Computed values

We ran r2SCAN on HfPbN2 (Ima2, orthorhombic) (remark: doubtful) and found that its hole mass (harmonic mean over directions) is 0.877 m_e. When CuPt-ordered GaAlAs2 (R3m) is calculated with PBE, the hole mass (harmonic mean over directions) is 0.145 m_e. We ran LDA on Ga2InScO6 (P-3m1, trigonal) (1/1 SL) and found that its hole mass (harmonic mean over directions) is 2.232 m_e. We ran r2SCAN on tetragonal InAgSe2 and found that its hole mass (harmonic mean over directions) is 0.152 m_e.